We ran PBE on ordered Ta0.5Nb0.5N (Pmm2) (2 + 2 superlattice) and found that its average distance from Ta to its 6 nearest neighbors is 2.234 Å.